[PET-OMat-S (machine-learned potential)] Co7 Cu1 (Fm-3m, cubic): bulk modulus = 186 GPa
[EAM (force field)] Co3 Fe1 Pt2 (P2/m, monoclinic): bulk modulus = 194 GPa
[PBEsol] Cd1 Sb2 (P-3m1, trigonal): bulk modulus = 50 GPa
[HSE06] Hf1 S4 Sc2 (Cmmm, orthorhombic): bulk modulus = 80 GPa
[PBEsol] Ag3 Al2 Ca1 (Cmmm, orthorhombic): bulk modulus = 84 GPa
[PBEsol] Al2 Ge1 Se1 (I-42d, tetragonal): bulk modulus = 60 GPa
[PBEsol] BaCaCuAg (Amm2): bulk modulus = 30 GPa
[rVV10] S5 Sn3 Te1 (P31m, trigonal): bulk modulus = 34 GPa
[PBEsol] Cs1 In1 O2 (R-3m, rhombohedral): bulk modulus = 93 GPa
[PBEsol] Cs3NaSe (Pm-3m): bulk modulus = 8 GPa
[PET-OMAD-S (machine-learned potential)] Ga2 In1 Sb3 (Cmc2_1, orthorhombic): bulk modulus = 45 GPa
[Stillinger-Weber (force field)] Cd1 Hg4 Te8 Zn3 (R3m, rhombohedral): bulk modulus = 47 GPa
[SevenNet-0 (machine-learned potential)] Al2 Ga1 Ni1 Rh2 Ti3 (Amm2, orthorhombic): bulk modulus = 146 GPa
[HSE06] Ag1 As1 Y1 (P6_3/mmc, hexagonal): bulk modulus = 84 GPa
[PET-OMat-S (machine-learned potential)] Ca1 Cu3 Si1 (I4mm, tetragonal): bulk modulus = 83 GPa
[PBEsol] Al4 As3 In2 P3 (P3m1, trigonal): bulk modulus = 72 GPa
[PET-OMat-S (machine-learned potential)] Cu4 Hf1 Ru1 (F-43m, cubic): bulk modulus = 172 GPa
[PBEsol] CaLaFe2C2 (Imma): bulk modulus = 67 GPa
[PBEsol] Cs1 I6 In1 Rb2 (R3, rhombohedral): bulk modulus = 9 GPa
[PET-MAD-S 1.6 (machine-learned potential)] As1 Be4 Cs1 P2 (P4/mmm, tetragonal): bulk modulus = 52 GPa
[EAM (force field)] Ag1 Cu2 Pd3 (P-3m1, trigonal): bulk modulus = 155 GPa
[PET-OMAD-S (machine-learned potential)] Pd1 Pt2 Zn3 Zr3 (P-62m, hexagonal): bulk modulus = 144 GPa
[PBEsol] Au4Ca4BiSb3 (P-43m): bulk modulus = 64 GPa
[MACE-MPA-0 (machine-learned potential)] Ag4 Ca1 P2 (R-3m, rhombohedral): bulk modulus = 65 GPa
[r²SCAN] Mn1 Ru1 Zn4 (P4/mmm, tetragonal) (remark: doubtful: it relaxed to a cell whose proportions differ from the given one's by over 8%): bulk modulus = 110 GPa
[PET-OMAD-S (machine-learned potential)] C1 In2 N1 Ti6 (Fm-3m, cubic): bulk modulus = 147 GPa
[BEEF-vdW] Co1 Fe2 Pb1 (F-43m, cubic): bulk modulus = 119 GPa
[PBEsol] BaMgAu2Si2 (P-3m1): bulk modulus = 79 GPa
[PBEsol] MgAgAs-type LuNiSb, under 8 GPa: bulk modulus = 142 GPa
[PBEsol] Cs2KOBr (P4/mmm): bulk modulus = 18 GPa
[PET-OMat-S (machine-learned potential)] TiMo6 (R-3m): bulk modulus = 230 GPa
[PBEsol] Lu3 S1 Sb2 (P-3m1, trigonal): bulk modulus = 77 GPa